Computed values

isolated Cl⁰–Ca⁰ atom pair, Φ = V/VC, with VC the bare-nucleus Coulomb repulsion, lowest electronic state found
functional: scalar-relativistic r²SCAN
remark: not checked against measurements
screening function (0.45 Å apart): 0.0964
screening function (0.5 Å apart): 0.0809
screening function (0.6 Å apart): 0.0593
screening function (0.7 Å apart): 0.0452
screening function (0.8 Å apart): 0.0335
screening function (0.9 Å apart): 0.0239

clean (0001) surface of ruthenium, full inhibitor layer of phenol (bound by phenol → C6H5O* + ½ H2), inhibitor coverage 2.5 nm⁻² (molecules), 1.57 nm² cell
functional: optB88-vdW//r²SCAN+rVV10
remark: r2SCAN+rVV10 missed its lab check on layers' densities and losses
mean reaction energy per molecule: -2.28 eV
reaction energy of putting back the most weakly held molecule: -1.74 eV

4H-carborundum, Ti_Si–V_C pair, at the h site of C and the k site of Si, spin moment 1 μB in charge state +1 and 0 μB in charge state 0
functional: r2SCAN meta-GGA
remark: the spin is unsure; this method missed its lab check
transition level above valence band (+1/0): 1.01 eV
transition level below conduction band (+1/0): 1.60 eV

low-density amorphous InGaZnO4 (5.24 g/cm³), In atom (bonded to 4 O at 2.03 to 2.13 Å), non-defective cell, melt-quench realization 2
functional: HSE06 on r²SCAN geometries
remark: such values missed their lab check, which had only other elements; a learned potential made the glass
quadrupole coupling C_Q of ¹¹⁵In: 235 MHz